Simulation summary

At the r²SCAN+D3(BJ)-ATM level, cubic SrCl$_{2}$ ((001)-plane biaxial strain: +2%) (remark: without LO-TO splitting) shows a top optical phonon of 191 cm⁻¹.
According to revTPSS, a sheet of InGa2Sb3Te9 (remark: doubtful) has a work function of 4.95 eV.
At the WC level, CdZn$_{3}$SSe$_{3}$ (R3m, #160) shows a volume of 22.8 Å³ per atom.
At the WC level, cubic KBH4 (F-43m) (+1% uniaxial strain along [110]) shows a calculated band gap of 6.00 eV.